Computed values

Compound & Space group & System & experiment & Functional & Result \\
\hline
cubic Hf8N7 & No. 225 & no spin & - & DFT-r2SCAN & mass density 13.70 g cm⁻³; cohesive energy 7.40 eV/atom; D(EF) 0.382 per eV per atom \\
tetragonal CaTlBi2 & No. 123 & - & - & r2SCAN+rVV10 & average formation energy E_f for a vacancy set 0.57 eV \\
antiperovskite Sc3AlC & Pm-3m & - & - & DFT-r2SCAN & formation energy from the elements -0.69 eV/atom \\
hexagonal Zr2Fe3Ge & No. 194 & - & - & DFT-PBEsol & ⟨γ⟩_Wulff 2.478 J m⁻²; flatness of the equilibrium crystal habit 1.06; equilibrium crystal shape (ECS) elongation 1; sphericity (Wulff construction) 0.98; formation energy of a 5 nm nanoparticle -0.228 eV/atom \\
Cu16TaP15N32 & I-4 & - & - & r2SCANh & net spin moment 0.00 μB/atom \\
monoclinic CoMoSeO6 & No. 4 & - & - & r2SCAN+U+rVV10 & shear modulus μ 19 GPa; Young's modulus 51 GPa \\
orthorhombic Sc7SbS5 & No. 63 & - & - & DFT-r2SCAN & bulk modulus 98 GPa \\
(331)-oriented vacancy-ordered double perovskite rubidium hexabromopalladate surface & - & - & - & r2SCAN+rVV10 & γ_surf 0.22 J m⁻² \\
Rb2SiAs2 & Ibam & - & - & DFT-r2SCAN & formation energy from the elements -0.58 eV/atom \\
triclinic La5Te7 & No. 2 & - & - & r2SCAN+rVV10 & formation energy from the elements -1.80 eV/atom \\
1T-nickel ditelluride & No. 164 & - & density 7.65 g/cm³ (CdI2 type, powder, pycnometric density, pycnometry) & r2SCAN+rVV10 & mass density 7.65 g cm⁻³; cohesive energy 3.52 eV/atom; D(EF) 0.515 per eV per atom \\
Ba24SnNb15O64 & R3m & - & - & DFT-r2SCAN & formation energy from the elements -3.09 eV/atom \\